Simulation summary

* H/Ge<sub>1</sub>Si<sub>1</sub>/Br under 1% compressive strain at an electron sheet density of 1.25×10¹³ cm⁻²: r2SCAN bandgap Stark shift 35 meV, capacitance-equivalent oxide thickness 1.70 nm
* electron-doped CH<sub>3</sub>/Si<sub>6</sub>/H (n<sub>s</sub> = 9×10¹² cm⁻², ε = −2%): our DFT code (LDA, rigid bands) bandgap Stark shift -56 meV, capacitance-equivalent oxide thickness 1.83 nm
* Cl|Ge5|NC at −2% strain with 25×10¹² electrons per cm²: Quantum ESPRESSO (PBE, charged gate) bandgap Stark shift -13 meV, gate voltage 0.980 V, capacitance-equivalent oxide thickness 1.49 nm